Calculated properties

At the optB88-vdW//rev-vdW-DF2 level, AlH<sub>2</sub>(acac)(ads) → AlH<sub>2</sub>(ads) + acac(ads) on Ir(111) (acac: acetylacetonate) (remark: the same calculation in rev-vdW-DF2 missed its lab check; the barrier may be far too high, as the path may not begin at the reactant's lowest pose) shows a transition-state energy referenced to the vapor-phase reactant of -1.20 eV. At the optB88-vdW//rev-vdW-DF2 level, HCOOH* → COOH* + H* on Ru(0001) with 1.3 nm⁻² of preadsorbed 1,3-cyclohexadiene (1.59 nm² cell, chd: 1,3-cyclohexadiene) (remark: the same calculation in rev-vdW-DF2 missed its lab check on clean surfaces' barriers; the search may have missed a lower arrangement of the layer; any barrier to entering the layer is left out) shows a transition-state energy referenced to the vapor-phase reactant of -0.55 eV. According to optB88-vdW//rev-vdW-DF2, NbI<sub>5</sub>* ⟶ NbI<sub>4</sub>* + I* on a 5.2 nm⁻² I-precovered, Si-terminated NbSi<sub>2</sub>(10-12) surface (simulation cell of 1.53 nm² in the surface plane) (remark: the same calculation in rev-vdW-DF2 missed its lab check on clean surfaces' barriers; any barrier to entering the layer is left out; only an estimate, as no saddle converged) has a transition-state energy referenced to the vapor-phase reactant of -1.21 eV. According to optB88-vdW//rev-vdW-DF2, MoO<sub>2</sub>Br<sub>2</sub>* dissociation to MoO<sub>2</sub>Br* + Br* on CO/Mo(110) with 10.7 CO species/nm² (simulation cell of 1.12 nm² in the surface plane) (remark: the same calculation in rev-vdW-DF2 missed its lab check on clean surfaces' barriers; the saddle has no imaginary mode on a rigid slab; any barrier to entering the layer is left out) has a transition-state energy referenced to the vapor-phase reactant of -0.58 eV. According to RPBE//rev-vdW-DF2, the reaction Pt(CH3)2(CO)2* → Pt(CH3)2(CO)* + CO* on Si-terminated PtSi(011) (axes b < a < c) precovered with 2.5 H per nm² (simulation cell of 1.58 nm² in the surface plane) (remark: only an estimate, as no saddle converged) has a transition-state energy referenced to the vapor-phase reactant of 0.30 eV and a TS energy shift, covered minus clean surface, gas-referenced of -0.12 eV. According to RPBE//rev-vdW-DF2, the reaction Rh(CH2CHCHCH2)(Cp)* → Rh(CH2CHCHCH)(Cp)* + H* on Rh(100) (remark: it probably has a faster way to split) has a transition-state energy referenced to the vapor-phase reactant of -0.63 eV. According to r2SCAN+rVV10//rev-vdW-DF2, bond cleavage in MoCl<sub>5</sub>* forming MoCl<sub>4</sub>* + Cl* on Si-terminated tetragonal MoSi<sub>2</sub>(112) after preadsorption of 6.5 Cl atoms nm⁻² (simulation cell of 1.24 nm² in the surface plane) (remark: the same calculation in rev-vdW-DF2 missed its lab check on clean surfaces' barriers; the barrier may be far too high, as the path may not begin at the reactant's lowest pose; the saddle has no imaginary mode on a rigid slab; the surface itself rearranges; the layer rearranges into a higher form than its reference, and a lower one may exist; may include a further rebuilding of the surface; the saddle is mainly another motion than the bond's breaking; further bonds break past the saddle) has a transition-state energy referenced to the vapor-phase reactant of 0.38 eV. At the r2SCAN+rVV10//rev-vdW-DF2 level, the reaction Ni(CH2CHCH2)(Cp)* → Ni(cyclo[CCHCHCHCH])(CH2CHCH2)* + H* on Ni-terminated δ-Ni2Si(100) (axes b < a < c) precovered with 7.6 H per nm² (simulation cell of 1.05 nm² in the surface plane) (remark: the same calculation in rev-vdW-DF2 missed its lab check on clean surfaces' barriers; the layer rearranges into a higher form than its reference, and a lower one may exist; DFT didn't follow the whole path) shows a transition-state energy referenced to the vapor-phase reactant of -0.98 eV. According to RPBE//rev-vdW-DF2, the C54-TiSi<sub>2</sub>(111) surface step SiH<sub>3</sub>Cl(a) → SiH<sub>3</sub>(a) + Cl(a) (Si-terminated, 10.3 CH<sub>3</sub>/nm² preadsorbed) (simulation cell of 1.36 nm² in the surface plane) (remark: the layer has a lower arrangement that the search missed; the surface itself rearranges; counts from the reactant's rearranged layer; the top may be too high, as its layer is in a higher form than the reactant's; may include a further rebuilding of the surface; the barrier may be too low, as DFT didn't follow the whole path) has a transition-state energy referenced to the vapor-phase reactant of 3.56 eV. According to r2SCAN+rVV10//rev-vdW-DF2, the reaction SiH<sub>3</sub>CH<sub>3</sub>* → SiH<sub>2</sub>CH<sub>3</sub>* + H* on Si-terminated CoSi<sub>2</sub>(111) precovered with 3.4 acac per nm² (1.49 nm² cell, acac: acetylacetonate) (remark: the same calculation in rev-vdW-DF2 missed its lab check on clean surfaces' barriers; the layer has a lower arrangement that the search missed) has a transition-state energy referenced to the vapor-phase reactant of 0.40 eV. At the optB88-vdW//rev-vdW-DF2 level, AlI<sub>3</sub>* → AlI<sub>2</sub>* + I*, Al/Ni-terminated NiAl(110), 1.2 iPr-dad nm⁻² precoverage (1.64 nm² cell, iPr-dad: 1,4-diisopropyl-1,4-diazabutadiene) (remark: the same calculation in rev-vdW-DF2 missed its lab check on clean surfaces' barriers; an earlier saddle may be higher) shows a transition-state energy referenced to the vapor-phase reactant of -2.33 eV. At the r2SCAN+rVV10//rev-vdW-DF2 level, the reaction Sc(Me-amd)Cp2* → Sc(cyclo[CCHCHCHCH])(Me-amd)(Cp)* + H* on Al/Sc-terminated Al3Sc(111) precovered with 2.0 (Cp) per nm² (2.03 nm² cell, Me-amd: N,N'-dimethylacetamidinate) (remark: the same calculation in rev-vdW-DF2 missed its lab check on clean surfaces' barriers; any barrier to entering the layer is left out) shows a transition-state energy referenced to the vapor-phase reactant of 0.32 eV. According to r2SCAN+rVV10//rev-vdW-DF2, dissociation of adsorbed CO into C* and O* on Ni/Si-terminated NiSi(111) precovered with 8.6 CO nm⁻² (simulation cell of 1.16 nm² in the surface plane) (remark: the same calculation in rev-vdW-DF2 missed its lab check on clean surfaces' barriers; the barrier may be far too high, as the path may not begin at the reactant's lowest pose; the surface itself rearranges; the layer rearranges into a higher form than its reference, and a lower one may exist) has a transition-state energy referenced to the vapor-phase reactant of 0.98 eV and a TS energy shift, covered minus clean surface, gas-referenced of 1.19 eV. At the r2SCAN+rVV10//rev-vdW-DF2 level, the reaction SiBr3CH3* → SiBr2CH3* + Br* on Si-terminated Mo5Si3(110) (remark: the same calculation in rev-vdW-DF2 missed its lab check; DFT didn't follow the whole path) shows a transition-state energy referenced to the vapor-phase reactant of -0.03 eV. According to rev-vdW-DF2, the reaction Co(iPr-amd)2* → Co(CH3CH(CH3)NC(CH3)NC(CH3)CH3)(iPr-amd)* + H* on Co/Si-terminated CoSi(100) precovered with 1.9 N(CH3)2 per nm² (1.56 nm² cell, iPr-amd: N,N'-diisopropylacetamidinate) (remark: this method missed its lab check on clean surfaces' barriers; the barrier may be far too high, as the path may not begin at the reactant's lowest pose) has a transition-state energy referenced to the vapor-phase reactant of -0.89 eV and a TS energy shift, covered minus clean surface, gas-referenced of 2.69 eV. At the rev-vdW-DF2 level, the reaction AlH(CH3)2* → Al(CH3)2* + H* on Al-terminated γ-TiAl(110) precovered with 17.5 F per nm² (simulation cell of 1.37 nm² in the surface plane) (remark: this method missed its lab check on clean surfaces' barriers; the layer has a lower arrangement that the search missed; the barrier may be too high, as the path starts above the reactants' lowest state; the surface itself rearranges; the layer rearranges into a higher form than its reference, and a lower one may exist; the search may have missed a lower arrangement of the layer; may include a further rebuilding of the surface; any barrier to entering the layer is left out) shows a transition-state energy referenced to the vapor-phase reactant of -0.12 eV. At the rev-vdW-DF2 level, NiCl<sub>2</sub>* ⟶ NiCl* + Cl* on a 8.7 nm⁻² Cl-precovered, Si-terminated NiSi<sub>2</sub>(111) surface (simulation cell of 1.15 nm² in the surface plane) (remark: this method missed its lab check on clean surfaces' barriers; the saddle has no imaginary mode on a rigid slab; the surface itself rearranges; any barrier to entering the layer is left out) shows a transition-state energy referenced to the vapor-phase reactant of -0.38 eV. According to RPBE//rev-vdW-DF2, Ru(CO)<sub>5</sub>(ads) → Ru(CO)<sub>4</sub>(ads) + CO(ads) on the Al-terminated (100) surface of RuAl at a CO precoverage of 6.2 nm⁻² (simulation cell of 1.61 nm² in the surface plane) (remark: any barrier to entering the layer is left out; the top lies below the separated reactants or products) has a transition-state energy referenced to the vapor-phase reactant of 0.12 eV. According to RPBE//rev-vdW-DF2, the reaction Sc(MeCp)3* → Sc(cyclo[C(CH2)CHCHCHCH])(MeCp)2* + H* on Sc/Si-terminated ScSi(010) (axes c < a < b) has a transition-state energy referenced to the vapor-phase reactant of 1.00 eV. According to rev-vdW-DF2, the surface reaction Rh(CH<sub>2</sub>CHCH<sub>2</sub>)(CO)<sub>2</sub>* → Rh(CO)<sub>2</sub>* + CH<sub>2</sub>CHCH<sub>2</sub>* on the (011) face of MnP-type RhSi (lattice axes ordered b < a < c) with Si termination and 12.6 preadsorbed Si per nm² (simulation cell of 1.58 nm² in the surface plane) (remark: this method missed its lab check on clean surfaces' barriers; the search may have missed a lower arrangement of the layer) has a transition-state energy referenced to the vapor-phase reactant of -1.63 eV and a TS energy shift, covered minus clean surface, gas-referenced of 1.05 eV.